CsTlSnF6 (space group P3m1) / r²SCAN (remark: doubtful: it includes the strain energy of another functional's geometry) / excess enthalpy over a mechanical mixture of P-3m1 Tl2SnF6 and P-3m1 Cs2SnF6 12.85 meV atom⁻¹